Computed values

When SrGa2Te4 (010) grown on ZnO (0001)A is calculated with r²SCAN+rVV10 with HSE06 band edges, the valence offset (film less substrate) is 1.30 eV and the conduction offset (film less substrate) is -0.377 eV. When Fm-3m RbF(100) on R-3m NaHoS2(10-14) is calculated with r²SCAN+rVV10 with HSE06 band edges (remark: 4f levels left out), the valence offset (film less substrate) is -4.97 eV and the conduction offset (film less substrate) is -0.339 eV. When CuCl (110) grown on hexagonal BN (0001), fit 2 is calculated with r²SCAN+rVV10 with HSE06 band edges, the valence offset (film less substrate) is 0.796 eV and the conduction offset (film less substrate) is -2.36 eV. We ran r²SCAN+rVV10 with HSE06 band edges on MnTe (10-10) grown on Tb2O2Te (101) (remark: 4f levels left out) and found that its valence offset (film less substrate) is -0.834 eV and its conduction offset (film less substrate) is -1.53 eV. When Cu2ZnSiTe4 (001) grown on hexagonal MoTe2 (0001) is calculated with r²SCAN+rVV10 with HSE06 band edges, the valence offset (film less substrate) is 0.792 eV and the conduction offset (film less substrate) is 0.462 eV. When P4/nmm SnO(001) on Pm-3m BaZrO3(100) is calculated with r²SCAN+rVV10 with HSE06 band edges, the valence offset (film less substrate) is 2.10 eV and the conduction offset (film less substrate) is -2.33 eV. We ran r²SCAN+rVV10 with HSE06 band edges on RbO (011) grown on MgTa2O6 (101) and found that its valence offset (film less substrate) is 3.17 eV and its conduction offset (film less substrate) is 2.22 eV. When BaSe3 (100) grown on GeS (100) is calculated with r²SCAN+rVV10 with HSE06 band edges, the valence offset (film less substrate) is -1.07 eV and the conduction offset (film less substrate) is -0.898 eV.